Calculated properties

Crystal, Symmetry, Case, Method, Remark, Result
P2 Pb1 Pd7, I4/mmm, "(001) biaxial strain, ε = +2.4%", PBEsol, -, "energy relative to the unstrained cell 15.48 meV/atom; mean in-plane stress, positive in tension 6.219 GPa"
Cd2 O4 Si1, I4/mmm, -, TM, -, volume 10.5 Å³/atom
Ga1 Ge3 Mn4, R3, "+3.6% (10-10) biaxial strain, out-of-plane dimension fixed", PBEsol, doubtful, spin polarisation near the Fermi level 2.44 %
Nb6 Pd1 Pt3 Ta6, R3, -, OFR2, -, density of states within about 0.4 eV of the Fermi level 1.023 states/eV per atom
As7 B2 Ga1 In4, Imm2, -, r2SCAN+rVV10, doubtful: the gap is so narrow that the bands may be crossed or inverted, computed band gap 0.06 eV
F1 Sb1 Yb1 Zn1, P4/nmm, at the lattice parameters of EuZnSbF, PBEsol, -, median energy of the optical transitions 3.378 eV
Fe1 Ir2 Nb3 Ti6, Cmmm, -, r2SCAN, doubtful: it includes the strain energy of another functional's geometry, energy of formation -0.39 eV/atom
K2CaTiSe4, P-1, P-1 order, PBEsol, doubtful, mean electron mass 1.62 m_e
B5 Ga3 N7 P1, P3m1, -, SevenNet-0 (machine-learned potential), without LO-TO splitting, top optical phonon 1171 cm-1
Cu1 Pd1 Pt1 Sc1, Pmmm, -, PBEsol, -, density 11.57 g/cm³; mean distance to the nearest neighbour 2.713 Å; lattice constant a 3.694 Å; lattice constant b 3.974 Å; lattice constant c 4.010 Å; mean distance from the Pd site to its 12 nearest neighbours 2.754 Å
Ga1 S1 Te1 Tl1, P3m1, "(0001) biaxial strain, ε = +3%", rev-vdW-DF2, -, volume 30.2 Å³/atom
Ir3Co2, Cmmm, -, BEEF-vdW, -, density of states within about 0.2 eV of the Fermi level 1.114 states/eV per atom; spin polarisation near the Fermi level -6.52 %; largest spin moment on one atom 1.715 μB
Ga2 Ni2 Sc1 Sr1, P-3m1, at the lattice parameters of SrScPt2Ga2, PBEsol, "doubtful: a control may not isolate what it is meant to, or may not be quite as described", elastic constant C33 72.10 GPa; elastic constant C44 20.70 GPa
Au1 Cu3 Sr4, Pmm2, -, r2SCAN, -, lattice constant a 4.437 Å; lattice constant b 4.479 Å; lattice constant c 11.51 Å; density 5.357 g/cm³; mean distance to the nearest neighbour 2.881 Å
Ag2 S3 Sn1 Te1 Zn1, Cm, strained +4.5% in shear between [100] and [010], PBEsol+D3, -, computed band gap 0.00 eV
Al6NP4As, P3m1, at 2 GPa, MS1, -, volume 18.9 Å³/atom
Ag1 Al1 Pt1 Sc1, F-43m, -, MACE-MPA-0 (machine-learned potential), -, energy of formation -0.76 eV/atom
Pd1 Si1 W1, Pnma, at the lattice parameters of TiPdSi, MACE-MPA-0 (machine-learned potential), -, bulk modulus 123 GPa
Se4 Sn1 W1, Cm, -, RPA@r2SCAN, -, energy of formation -0.22 eV/atom
Ba3RuFe2O9, P-3m1, -, HSE06, -, computed band gap 0.00 eV
ordered CoSbSe0.25S0.75, R3, at the lattice parameters of Ir4Sb4SeS3, r2SCAN, -, hole mass (harmonic mean over directions) 0.534 m_e
Hf2 Nb1 Se6, C2/m, -, TM, doubtful: it includes the strain energy of another functional's geometry, energy of formation -1.17 eV/atom
C1 Ga1 Ta1 Zr1, P-3m1, "ordering with P-3m1 symmetry, 17% of pairs unlike", PET-OMat-S (machine-learned potential), -, energy of formation -0.67 eV/atom
perovskite YGaO3, Pnma, -, PBEsol, -, energy of formation -2.85 eV/atom